DFT results

Q: What does scalar-relativistic r²SCAN give for the He + Kr system (two neutral atoms in free space) (lowest electronic state located, positive if the negative end points away from Kr)?
A: The dipole moment μ at an interatomic distance of 0.7 Å is 2.59 D, the dipole moment μ at an interatomic distance of 0.8 Å is 1.25 D, the dipole moment μ at an interatomic distance of 0.9 Å is -0.55 D, the dipole moment μ at an interatomic distance of 1 Å is -3.68 D, the dipole moment μ at an interatomic distance of 1.1 Å is -2.69 D and the dipole moment μ at an interatomic distance of 1.2 Å is -2.04 D.

Task: estimate the PBE0-D3(BJ) result for gaseous CH3NC(CH3)NCH2.
Answer: dipole moment (magnitude) 2.55 D, E_HOMO -6.87 eV, theoretical HOMO–LUMO energy gap 5.83 eV, zero-point vibrational energy 309.2 kJ mol⁻¹ and S°(298 K) 353 J/(mol K)

Task: estimate the PBE0-D3(BJ) result for gaseous MgCl(NiPr2).
Answer: total dipole moment 2.95 D, E_HOMO -5.77 eV, theoretical HOMO-LUMO energy gap 4.86 eV, ZPVE 510.7 kJ mol⁻¹, S°(298 K) 461 J/(mol K) and harmonic ν̃ of the most intense IR band 1234 cm⁻¹

Q: What does scalar-relativistic r²SCAN give for an isolated pair of neutral Li and Sr atoms (lowest electronic state found, positive if the Sr end is positive)?
A: The dipole moment μ at an interatomic distance of 2.4 Å is 0.68 D, the dipole moment μ at an interatomic distance of 2.6 Å is 0.71 D, the dipole moment μ at an interatomic distance of 2.8 Å is -0.01 D and the dipole moment μ at an interatomic distance of 3 Å is -0.06 D.

Task: estimate the ωB97M-V without VV10//ωB97X-D3(BJ) result for gaseous Co(CO)4 (name: tetracarbonylcobalt).
Answer: permanent electric dipole moment 0.32 D

Q: What does PBE0-D3(BJ) give for gaseous AsH2?
A: The total dipole moment is 0.19 D, the E_HOMO is -6.86 eV, the theoretical HOMO-LUMO energy gap is 3.76 eV, the ZPVE is 32.2 kJ mol⁻¹, the S°(298 K) is 225 J/(mol K) and the harmonic ν̃ of the most intense IR band is 2194 cm⁻¹.

Task: estimate the ωB97M-V without VV10//ωB97X-D3(BJ) result for gaseous HfCp2(OH) (name: bis(cyclopentadienyl)(hydroxo)hafnium).
Answer: permanent electric dipole moment 1.29 D

Task: estimate the scalar-relativistic r²SCAN result for the Ga + Ba system (two neutral atoms in free space) (lowest electronic state located, positive if the negative end points away from Ba).
Answer: dipole moment μ at an interatomic distance of 0.3 Å 1.30 D, dipole moment μ at an interatomic distance of 0.35 Å 1.02 D, dipole moment μ at an interatomic distance of 0.4 Å 0.78 D, dipole moment μ at an interatomic distance of 0.45 Å -0.78 D, dipole moment μ at an interatomic distance of 0.5 Å -1.85 D and dipole moment μ at an interatomic distance of 0.6 Å 2.66 D

Task: estimate the PBE0-D3(BJ) result for gaseous Co(EtCp)2 (remark: a ground state's spin is unsure).
Answer: dipole moment (magnitude) 0.59 D, E_HOMO -4.26 eV, theoretical HOMO–LUMO energy gap 3.22 eV, zero-point vibrational energy 736.6 kJ mol⁻¹ and S°(298 K) 504 J/(mol K)

Q: What does scalar-relativistic r²SCAN give for the Si + Ti system (two neutral atoms in free space) (lowest electronic state located, positive if the negative end points away from Ti)?
A: The dipole moment μ at an interatomic distance of 0.15 Å is -2.31 D, the dipole moment μ at an interatomic distance of 0.2 Å is -2.43 D, the dipole moment μ at an interatomic distance of 0.25 Å is 1.50 D, the dipole moment μ at an interatomic distance of 0.3 Å is -0.52 D, the dipole moment μ at an interatomic distance of 0.35 Å is 5.30 D and the dipole moment μ at an interatomic distance of 0.4 Å is 5.35 D.

Task: estimate the scalar-relativistic r²SCAN result for the Ga + Tl system (two neutral atoms in free space) (lowest electronic state located, positive if the negative end points away from Tl).
Answer: dipole moment μ at an interatomic distance of 0.8 Å -1.33 D, dipole moment μ at an interatomic distance of 0.9 Å -0.22 D, dipole moment μ at an interatomic distance of 1 Å -0.72 D, dipole moment μ at an interatomic distance of 1.1 Å -0.46 D, dipole moment μ at an interatomic distance of 1.2 Å -0.01 D and dipole moment μ at an interatomic distance of 1.3 Å 0.22 D

Q: What does scalar-relativistic r²SCAN give for an isolated pair of neutral Be and Na atoms (lowest electronic state found, positive if the Na end is positive)?
A: The dipole moment μ at an interatomic distance of 2 Å is 2.33 D, the dipole moment μ at an interatomic distance of 2.2 Å is 2.66 D, the dipole moment μ at an interatomic distance of 2.4 Å is 2.83 D and the dipole moment μ at an interatomic distance of 2.6 Å is 2.90 D.

Q: What does PBE0-D3(BJ) give for gaseous [GaH2(vinyl)]2?
A: The total dipole moment is 0.01 D, the E_HOMO is -7.81 eV, the theoretical HOMO-LUMO energy gap is 6.57 eV, the ZPVE is 298.4 kJ mol⁻¹, the S°(298 K) is 415 J/(mol K) and the harmonic ν̃ of the most intense IR band is 1324 cm⁻¹.

Q: What does ωB97M-V without VV10//ωB97X-D3(BJ) give for gaseous ReH2 (name: rhenium dihydride) (remark: a ground state's spin is unsure)?
A: The permanent electric dipole moment is 0.87 D.

Task: estimate the ωB97M-V without VV10//ωB97X-D3(BJ) result for gaseous RhH(PF3)4 (name: hydridotetrakis(trifluorophosphine)rhodium).
Answer: permanent electric dipole moment 0.41 D

Task: estimate the PBE0-D3(BJ) result for gaseous TaHF4.
Answer: total dipole moment 0.17 D, E_HOMO -10.06 eV, theoretical HOMO-LUMO energy gap 7.68 eV, ZPVE 43.2 kJ mol⁻¹, S°(298 K) 340 J/(mol K) and harmonic ν̃ of the most intense IR band 669 cm⁻¹

Task: estimate the PBE0-D3(BJ) result for gaseous MgClI.
Answer: total dipole moment 0.52 D, E_HOMO -7.90 eV, theoretical HOMO-LUMO energy gap 6.03 eV, ZPVE 5.8 kJ mol⁻¹, S°(298 K) 294 J/(mol K) and harmonic ν̃ of the most intense IR band 558 cm⁻¹

Task: estimate the PBE0-D3(BJ) result for gaseous AuMe3(PMe3).
Answer: total dipole moment 5.49 D, E_HOMO -6.14 eV, theoretical HOMO-LUMO energy gap 5.65 eV, ZPVE 587.7 kJ mol⁻¹, S°(298 K) 509 J/(mol K) and harmonic ν̃ of the most intense IR band 974 cm⁻¹

Q: What does scalar-relativistic r²SCAN give for the Ar + Lu system (two neutral atoms in free space) (lowest electronic state located, positive if the negative end points away from Lu)?
A: The dipole moment μ at an interatomic distance of 0.7 Å is -1.40 D, the dipole moment μ at an interatomic distance of 0.8 Å is -0.51 D, the dipole moment μ at an interatomic distance of 0.9 Å is 0.37 D, the dipole moment μ at an interatomic distance of 1 Å is 0.15 D, the dipole moment μ at an interatomic distance of 1.1 Å is -1.06 D and the dipole moment μ at an interatomic distance of 1.2 Å is -0.26 D.

Q: What does PBE0-D3(BJ) give for gaseous AgCl(OH2)?
A: The total dipole moment is 8.80 D, the E_HOMO is -6.98 eV, the theoretical HOMO-LUMO energy gap is 5.11 eV, the ZPVE is 66.4 kJ mol⁻¹, the S°(298 K) is 315 J/(mol K) and the harmonic ν̃ of the most intense IR band is 372 cm⁻¹.

Q: What does ωB97M-V without VV10//ωB97X-D3(BJ) give for gaseous PdH (name: palladium monohydride)?
A: The permanent electric dipole moment is 2.39 D.

Task: estimate the scalar-relativistic r²SCAN result for the Xe + Ba system (two neutral atoms in free space) (lowest electronic state located, positive if the negative end points away from Ba).
Answer: dipole moment μ at an interatomic distance of 0.35 Å -0.97 D, dipole moment μ at an interatomic distance of 0.4 Å 0.59 D, dipole moment μ at an interatomic distance of 0.45 Å 0.82 D, dipole moment μ at an interatomic distance of 0.5 Å -0.25 D, dipole moment μ at an interatomic distance of 0.6 Å 0.41 D and dipole moment μ at an interatomic distance of 0.7 Å -0.83 D

Q: What does ωB97M-V without VV10//ωB97X-D3(BJ) give for gaseous Ga(NCO)3 (name: tris(isocyanato)gallium)?
A: The permanent electric dipole moment is 0.03 D.

Task: estimate the PBE0-D3(BJ) result for gaseous GaH2I.
Answer: total dipole moment 1.65 D, E_HOMO -7.46 eV, theoretical HOMO-LUMO energy gap 5.47 eV, ZPVE 36.4 kJ mol⁻¹, S°(298 K) 284 J/(mol K) and harmonic ν̃ of the most intense IR band 727 cm⁻¹